Calculated properties

crystal & space group & case & method & remark & result \\
\hline
amorphous In-Ga-Zn oxide (In:Ga:Zn = 1:3:2) & - & Ga atom (bonded to 4 O at 1.85 to 1.88 Å) (the higher in coupling of 2 such), defect-free, quenched sample 7 & DFT-r2SCAN & such values missed their lab check; a learned potential made the glass & quadrupole coupling C_Q of ⁷¹Ga 15.9 MHz; field-gradient asymmetry η 0.83 \\
wurtzite AlN co-doped with In (8.33% of cation sites) and La (8.33% of cation sites) & - & fully relaxed Al40In4La4N48 supercell, one special quasi-random structure & r2SCAN+rVV10 & - & mean Born effective charge of N (perpendicular to c) -2.70 e; mean Born effective charge of N (along c) -2.83 e \\
iridium & Fm-3m & freestanding 1.09 nm (110) film, 8 layers of atoms, upper face decorated with ordered fluorine adatoms (9.5 nm⁻²), J ∥ [1-10], T = 300 K & RPBE on rescaled r2SCAN geometries & not checked against measurements; functionals differ widely on its moments & ballistic conductance per width 18.6 G₀/nm; ballistic conductance per cross-sectional area 1.31 ×10¹⁵ S/m²; ratio to the bulk's ballistic conductance per area 0.659; ratio to the bulk's conductivity (at the same constant relaxation time) 0.457 \\
wurtzite AlN in which Ti replaces 4.17% of the cations and C replaces 4.17% of the anions & - & zero stress, one Al46Ti2C2N46 SQS supercell, coherent switching path through the planar layered-hexagonal structure & r2SCAN+rVV10 & not checked against measurements & switching barrier 203.5 meV per formula unit; energy of the reversed state relative to the start, with the dopants left in place 15.6 meV per formula unit; spontaneous polarization (half the charge switched along c) 133.0 μC/cm² \\
alumina & R-3c & corundum structure, (0001)[1-100] shear, all other stress components relaxed & DFT-r2SCAN & - & stiffness of the softest long-wavelength acoustic wave (at 17.5% shear strain) 2.2 GPa \\
splitting of surface-bound CH2CHC into surface-bound CHCHC and one hydrogen adatom on the silicon/titanium-terminated (131) face of C54 TiSi2 (a-axis shortest, c-axis longest) & - & - & harmonic transition-state theory on rev-vdW-DF2 & this method missed its lab check on barriers; the barrier may be too low, as DFT didn't follow the whole path & log10 of the forward rate constant in s⁻¹ (200 °C) 3.3; log10 of the forward rate constant in s⁻¹ (300 °C) 4.9; log10 of the forward rate constant in s⁻¹ (400 °C) 6.0; log10 of the backward rate constant in s⁻¹ (300 °C, per site at unit coverages) 6.2 \\
isolated Au atom on substrate-free 1H-MoTe2 single layer with a through-thickness Te divacancy, one Te atom missing from each face at the same lateral site & - & - & r2SCAN+rVV10 & not checked against measurements; leaving the opening costs more & barrier to pass through the sheet from where it lands 0.63 eV; barrier to pass through the sheet from its deepest site 0.68 eV \\
cleavage of the Ge–Ge bond in the Ge cluster model GeH2(OH)-GeH3 by aqueous HF2⁻ & - & extra explicit H2O: 3, etchant: 1 mol/L, pathway: direct, no adduct & LC-ωPBE-D3(BJ)/SMD//B3LYP-D4 & this method missed its lab check; the vibrations don't confirm a saddle; ωB97M-V's barriers for Ge and SiGe are far above those from measured etch rates & Gibbs energy barrier at 25 °C (largest rise from the reactants or any minimum reached first) 145.3 kJ/mol; log10 of the Eyring rate per bond in s⁻¹ (25 °C, 1 mol/L of etchant) -12.7 \\
Si(100)-(2×1), with one H on each dimer atom & - & reaction Si-H* + AlEt3 → Si-AlEt2* + C2H6 (ligand exchange on a hydrogen-ended surface), 1.18 nm² cell & r2SCAN+rVV10 & - & H-C distance at the transition state (a bond that the reaction forms) 1.57 Å; Al-Si distance at the transition state (a bond that the reaction forms) 2.69 Å; Si-H distance at the transition state (a bond that the reaction breaks) 1.83 Å; Al-C distance at the transition state (a bond that the reaction breaks) 2.13 Å; lower bound on the transition state's imaginary frequency 1057 cm-1 \\
bare Rh(111) & - & intact adsorbed pyrrole, coverage 1.01 per nm² & r2SCAN on r2SCAN+rVV10 geometries & - & work function with the adsorbate 3.82 eV \\
single gas-phase pair of neutral Si and W atoms & - & lowest-energy state found, with respect to the isolated atoms & scalar-relativistic MP2 & not checked against measurements; lacks spin-orbit coupling, which matters here & interaction energy (0.9 Å apart) 185.4 eV; interaction energy (1 Å apart) 117.4 eV; interaction energy (1.1 Å apart) 74.32 eV; interaction energy (1.3 Å apart) 29.74 eV; interaction energy (1.4 Å apart) 18.17 eV; interaction energy (1.5 Å apart) 10.62 eV \\
the gas-phase reaction RuCp2 + H2 → RuCpH + CpH & - & - & ωB97M-V//PBE0-D3(BJ) & not checked against measurements; the saddle lies below the separated products; oxidative addition wasn't searched & activation enthalpy at 298 K (one step, from separated reactants) 207.0 kJ/mol; Gibbs energy of activation at 298 K and 1 bar (one step, from separated reactants) 233 kJ/mol; Gibbs energy of activation at 500 K and 1 bar (one step, from separated reactants) 252 kJ/mol; Gibbs energy of activation at 700 K and 1 bar (one step, from separated reactants) 271 kJ/mol \\
aluminum (110) surface, bare before adsorption, with 13.3 × 10¹⁴ Br atoms/cm² adsorbed & - & removal of one surface atom as AlBr3(g), surface unit cell of 0.90 nm² & r2SCAN+rVV10 & not checked against measurements; a rebuilt layer, which a real surface needn't reach; an upper bound & removal energy (at the easiest site found, with any ligands taken from the surface) 1.18 eV \\
In2O3 (Ia-3) with Tl on 3.12% of the In sites (9.5×10²⁰ cm⁻³) & - & periodic array of neutral dopants, site beside 6 O, at the undoped r2SCAN lattice, site symmetry 2, no spin-orbit coupling & LAK on r2SCAN geometries & the same calculation in HSE06 missed its lab check; another form is close in energy, and other methods may prefer it; other states lie between the host-like edges & calculated change in the band gap on doping (between the host-like band edges) -0.082 eV \\
4H-silicon carbide & - & chromium-on-silicon substitution, energetically preferred configuration in each charge state & DFT-HSE06 & its two charges lie on unlike sites or axes; not checked against measurements & transition level above the valence band top at a hydrostatic volume change of -1.5% (+1/0) 0.089 eV; transition level above the valence band top at a hydrostatic volume change of +1.5% (+1/0) 0.008 eV; transition level above the valence band top at -2% biaxial strain in the (001) plane (+1/0) 0.083 eV; transition level above the valence band top at -1% strain under uniaxial stress along [100] in the most favourable orientation (+1/0) 0.011 eV \\
monoclinic hafnium oxide & - & nitrogen-on-oxygen substitution, O site, CN = 3 (Hf), d_avg = 2.08 Å, M = 1 μB (q = +4), 0 μB (q = +3), metastable at q = +3 & HISS & it has rearranged away from the named sites; one charge is never the lowest (negative U); the host also self-traps holes; such barriers missed their lab check, and real ones can be far lower & classical capture barrier from the configuration-coordinate curves (hole capture at charge +3) 0.01 eV; Marcus capture barrier (hole capture at charge +3) 0.01 eV \\
Ga2O3 with an amorphous structure & - & O atom (neighbours Ga at 1.77 Å (which has 4 O), Ga at 1.80 Å (5 O)), pristine, quenched model 4, 1 eV broadening, energies calibrated against the measured ZnO peak & r2SCAN with a full core hole & not checked against measurements; a learned potential made the glass & peak cross-section of the O K-edge absorption (1st of 3 peaks) 1.11 Mb; peak cross-section of the O K-edge absorption (2nd of 3 peaks) 0.66 Mb; peak cross-section of the O K-edge absorption (3rd of 3 peaks) 0.37 Mb \\
polar orthorhombic (Pca21) HfO2 with La on 6.25% of the cation sites and compensating vacancies on 1.56% of the O sites & - & (111) film at -3% biaxial strain, one quasi-random Hf30La2O63 cell & HSE06 on r2SCAN+rVV10 geometries & not checked against measurements & calculated band gap (counting any defect levels) 5.23 eV \\
P21/c monoclinic phase of ZrO2 with Ba dopants at 3.12% of cation sites and charge-neutralizing O vacancies at 1.56% of sites & - & in-plane lattice fixed to the polar phase's (001) plane at -2% biaxial strain, most stable orientation of this phase, one Zr31BaO63 special quasirandom structure & HSE06 on r2SCAN+rVV10 geometries & not checked against measurements & energy relative to the polar Pca21 film -33.7 meV per formula unit \\
wurtzite GaN & P63mc & K on Ga's site, net spin 1 μB at charge +1 and 2 μB at charge 0 & DD-r2SCAN & the spin is unsure; may be a broken-symmetry spin state; such values missed their lab check & emission width at 0 K (electron capture at charge +1) 0.38 eV \\
solid Al2(C12H27O4Si)2(Me)4 (C12H27O4Si has SMILES CC(C)(C)O[Si]([O-])(OC(C)(C)C)OC(C)(C)C) & - & molecular crystal, space group Pnn2, 2 formula units per primitive cell & rev-vdW-DF2 & - & density 1.108 g/cm³; shortest lattice constant 9.214 Å; middle lattice constant 14.345 Å; longest lattice constant 14.528 Å \\
dipolar dissociation (DD) channel e⁻ + HfClBr2 → Br⁻ + [HfClBr]⁺ + e⁻ (gas phase) & - & - & B2GP-PLYP-D3(BJ)//ωB97X-D3(BJ) & not checked against measurements & thermochemical threshold energy at 0 K 8.72 eV \\
zinc-blende SiGe & F-43m & interstitial F, an ordered alloy, charge 0, spin 1/2, about Cs symmetry, nucleus: Si with 4 Ge at 2.38 to 2.40 Å, 5.51 Å from the atom with the most spin & DD-PBE0 on HSE06 geometries & this charge is never the stable one & net spin on the atom (in its Voronoi cell) 0.024 electrons \\
threefold-coordinated Ga with a dangling bond, bonded to two As and one O, near the interface of Al2O3 on the Ga-terminated GaAs(001) surface & - & 0.8 Å into the GaAs from interface 1, the upper cation-terminated (001) face of GaAs against Al2O3, total charge 0, reaction: Ga• + H2 → Ga-H + H & DFT-r2SCAN & one path at one site in one model; the released atom ends up bonded, not free; the H2 is bound to the site; not checked against measurements & energy of the initial state relative to the neutral dangling bond alone and H2 in the gas 0.45 eV; energy of the transition state relative to the neutral dangling bond alone and H2 in the gas 1.12 eV; energy of the final state relative to the neutral dangling bond alone and H2 in the gas 0.31 eV; reaction energy from separated reactants to separated products 1.49 eV \\
wurtzite AlN co-doped with Sr (4.17% of cation sites) and Ge (4.17% of cation sites) & - & 0 GPa, Al44Sr2Ge2N48 quasirandom supercell, single configuration, one polar domain & DFT (LDA) & not checked against measurements & elastic constant C11 359 GPa; elastic constant C12 138 GPa; elastic constant C13 112 GPa; elastic constant C33 346 GPa; elastic constant C44 104 GPa \\
a-SiCN:H (21 at.% H, Si46N32C26H28) & - & reaction Si-C + H2O → Si-OH + H-C of one molecule with one Si-C bond, at one 1.91 Å bond picked for a low product, with the attacked Si bonded to 2 N and 2 C, and the leaving C to 1 H and 3 Si at angles of 84°, 114° and 122° to the bond, with the molecule beside it, before it reacts & r2SCAN+rVV10 & the glass is a bond-switching model & distance from the attacked Si to the leaving C 1.91 Å; distance from the attacked Si to the molecule's O 6.00 Å; distance from the molecule's O to the transferred H 0.97 Å; distance from the leaving C to the transferred H 5.01 Å \\
clean W(110) & - & Cl atom (bonded to 3 W of the surface) of reacted HCl (split into Cl (on W) and H (on W)), at a coverage of 0.88/nm² & r2SCAN ΔSCF on r2SCAN+rVV10 geometries & its lab check passed, but had no case like this; other products may be lower & core-level Cl 2p3/2 binding energy (from the Fermi level, calibrated to one measured line) 199.58 eV \\
Si-for-W substitution in a freestanding 2H-phase WS2 monolayer & - & - & rev-vdW-DF2 & a lower bound, as the guest's own compounds aren't counted; not checked against measurements & formation energy when neutral (W-rich, with Si from diamond-structure Si) 4.18 eV; formation energy when neutral (S-rich, with Si from diamond-structure Si) 1.69 eV \\
rearranged form of α-cristobalite SiO2(101) with NH2, after replacing 3.7 NH2 per nm² by Cl & - & reaction NH2(surface) + 1/2 Cl2(g) → Cl(surface) + 1/2 N2(g) + H2(g), surface unit cell of 1.63 nm² & HSE06//r2SCAN+rVV10 & not checked against measurements; the surface is metastable, as it has a lower form & mean reaction energy (from zero up to this coverage) -0.15 eV \\
Cu & Fm-3m & H-N pair (interstitial H and interstitial N), 108-site supercell, 2.70 Å apart, sharing 2 host neighbours, H beside 6 Cu, N beside 6 Cu & RPBE on rescaled r2SCAN geometries & not checked against measurements & binding energy (positive if they attract) -0.022 eV \\
amorphous In-Ga oxide (In:Ga = 3:1) & - & O atom (bonded to 2 In and 1 Ga; 2.84 Å from the defect) at an O vacancy (charge 0; the missing O was bonded to 2 In and 1 Ga; nearest metals Ga at 1.6 Å, In at 2.0 Å, In at 2.2 Å, Ga at 3.0 Å and In at 3.5 Å) & HSE06 on r2SCAN geometries & such values missed their lab check; a learned potential made the glass & quadrupole coupling C_Q of ¹⁷O 5.43 MHz \\
gaseous ethylenediamine & - & N atom (bonded to 2 H and C; N-C 1.47 Å), isolated molecule & HSE06 ΔSCF on r2SCAN+rVV10 geometries & - & core-level N 1s binding energy (from the vacuum level, calibrated to one measured line) 404.98 eV; core-level N 1s binding-energy shift (relative to N bonded to 3 H in gaseous NH3) -0.54 eV \\